Computed values

Task: estimate the SCAN result for Al2 Mg1 Ti5 in Cmmm (remark: doubtful: it includes the strain energy of another functional's geometry).
Answer: enthalpy of formation -0.18 eV/atom

Task: estimate the r2SCAN+rVV10 result for Al3 Pt1 Ta2 in P63/mmc.
Answer: cell volume per atom 15.3 Å³ per atom

Q: What does r2SCAN give for Li5H4F in C2/m (remark: without LO-TO splitting)?
A: The highest optical phonon frequency at Γ is 1099 cm^-1.

Q: What does r2SCAN+D4 give for H1 K3 O4 Se1 in P-43m?
A: The enthalpy of formation is -1.28 eV/atom.